When YNiZn2 (Cmcm) is calculated with r2SCAN, the colour CIELAB (L*) is 78, the colour CIELAB (a*) is -1, the colour CIELAB (b*) is -5 and the colour CIELAB (C*) is 5.

We ran r2SCAN on Ra2AmIrO6 (Fm-3m) and found that its field gradient Vzz (Ra) is 0.00 ×10²¹ V/m², its field gradient Vzz (Am) is 0.00 ×10²¹ V/m², its field gradient Vzz (Ir) is 0.00 ×10²¹ V/m², its field gradient Vzz (O) is 7.60 ×10²¹ V/m², its field gradient's asymmetry (O) is 0.00 and its quadrupole coupling size (O) is 4.70 MHz.

When Ga2GeBr6Cl2 (P-3) is calculated with r2SCAN+rVV10 shifted to the HSE06 gap, the onset of direct absorption at 1 per μm is 3.71 eV, the computed onset above band gap is 0.09 eV, the onset of direct absorption at 10 per μm is 3.98 eV, the direct absorption at 589 nm is 0.00 per μm and the efficiency of an ideal solar cell 0.5 μm thick by direct absorption is 0.5 %.

When Cu2AuSiS4 (I-42m) is calculated with r2SCAN, the computed band gap is 0.00 eV.

When ordered Nb2W0.5Mo0.5 (Cmmm) is calculated with r2SCAN (remark: metallic, and in good metals electrons carry most of the heat), the bulk over shear modulus is 4.26, the longitudinal sound speed is 5.09 km/s, the transverse sound speed is 2.15 km/s, the mean sound speed is 2.43 km/s, the Debye temperature is 281 K and the minimum lattice thermal conductivity is 0.79 W/(m K).

When Fe2Pt8Ag (C2/m) is calculated with r2SCAN, the site moments (Fe) is 3.48 μB.

We ran r2SCAN on EuTa2O6 (P4/mmm) and found that its resistivity times mean free path along worst axis is 317 ×10⁻¹⁶ Ω m².

We ran r2SCAN on Sr3Zn11 (Immm) and found that its interband ε2 (3 eV) is 8.9 and its interband ε2 (5 eV) is 3.8.

We ran r2SCAN on CrMnP (Pnma) and found that its volume is 12.0 Å³ per atom.

We ran r2SCAN+U on CrNb2O6 (C2/m) and found that its distance to the next valence band of its spin is 0.86 eV.

We ran r2SCAN+rVV10 on C6H6BrClKNO3S (P21/c) and found that its computed band gap is 3.20 eV.

We ran r2SCAN on MnAsS (Pmn21) and found that its log moment slope with log volume is 0.69 and its hydrostatic bulk modulus is 62.6 GPa.

We ran r2SCAN on YMnSi2 (P21/m) and found that its net moment is 0.00 μB per atom.

When Zr23S32 (P1) is calculated with r2SCAN, the electrons per atom (filled shells, Zr 4d) is 3.0, the electrons per atom (filled shells, S 3p) is 4.6 and the band centre from the Fermi level (filled shells, S 3p) is -4.72 eV.

We ran r2SCAN shifted to the HSE06 gap on NaBC (P-6m2) and found that its computed onset above band gap is 0.99 eV, its onset of direct absorption at 10 per μm is 2.03 eV and its efficiency of an ideal solar cell 0.5 μm thick by direct absorption is 9.5 %.

When MgV4O10·4H2O (P-1) is calculated with r2SCAN+U, the elastic constant (C11) is 87.9 GPa, the elastic constant (C12) is 37.7 GPa, the elastic constant (C13) is 19.1 GPa, the elastic constant (C22) is 101 GPa, the elastic constant (C23) is 33.6 GPa and the elastic constant (C33) is 86.8 GPa.

When RuAl5 (P-62m) is calculated with r2SCAN, the interband ε2 (3 eV) is 32 and the interband ε2 (5 eV) is 13.

When Mn3Pt12Si (P4/mmm) is calculated with r2SCAN, the resistivity times mean free path along worst axis is 14.8 ×10⁻¹⁶ Ω m² and the spin polarisation of current is 10 %.

When NaCdSe (P-1) is calculated with r2SCAN+rVV10, the energy of formation is -0.83 eV per atom.

We ran r2SCAN+rVV10 on KTaI3Cl3 (R3m) and found that its nearest neighbours (Ta–Cl) is 2.36 Å, its nearest neighbours (Ta–I) is 2.75 Å and its nearest neighbours (K–Cl) is 3.43 Å.

We ran r2SCAN shifted to the HSE06 gap on Ba2SmOsO6 (Fm-3m) (remark: 4f levels left out) and found that its refractive index at long wavelengths is 2.21, its electronic permittivity is 4.90, its refractive index at 589 nm is 2.37, its onset of direct absorption at 1 per μm is 2.79 eV, its computed onset above band gap is 0.91 eV and its onset of direct absorption at 10 per μm is 2.89 eV.

We ran r2SCAN on Sr12Sn4N3 (P4/mmm) and found that its resistivity times mean free path along worst axis is 93.5 ×10⁻¹⁶ Ω m² and its spin polarisation of current is -3 %.

We ran r2SCAN on Au5Zn4Ga (P4/mmm) and found that its reflectance (450 nm) is 75 %, its reflectance (550 nm) is 73 %, its reflectance (633 nm) is 74 % and its reflectance (650 nm) is 74 %.

We ran r2SCAN+rVV10 on Na2Ba3PaS6 (C2/m) and found that its mean electron mass is 0.75 electron masses.

When Cs2Pb3F8 (C2/m) is calculated with r2SCAN, the volume is 25.3 Å³ per atom.

When ScZrCo (Cmc21) is calculated with r2SCAN, the states at the Fermi level is 0.94 per eV per atom.

We ran r2SCAN on Mg5Rh2 (Ibam) and found that its absorption of a small sphere in water (400 to 700 nm) is 21 μm²/μm³ and its absorption of a small sphere in water (700 to 1350 nm) is 4.2 μm²/μm³.

We ran r2SCAN+rVV10 on K2LaCl5 (Pnma) and found that its gap slope with pressure is 11.5 meV/GPa, its computed gap slope with log volume is -0.25 eV, its computed least direct gap slope with log volume is -0.25 eV and its hydrostatic bulk modulus is 22.1 GPa.

We ran r2SCAN on CaCrNb2N4 (Cmcm) and found that its resistivity times mean free path along worst axis is 160 ×10⁻¹⁶ Ω m².

When C11H14Cl3NO6 (P21) is calculated with r2SCAN+rVV10, the field gradient Vzz (N) is -7.20 ×10²¹ V/m², the field gradient's asymmetry (N) is 0.37, the quadrupole coupling size (N) is 3.56 MHz and the highest NQR line (N) is 3.00 MHz.

We ran r2SCAN on Mg2PdSn2 (C2/m) and found that its computed band gap with spin-orbit coupling is 0.00 eV.

When LaCu3Si (I4mm) is calculated with r2SCAN, the permittivity at 633 nm (ε1) is -7.5 and the permittivity at 633 nm (ε2) is 15.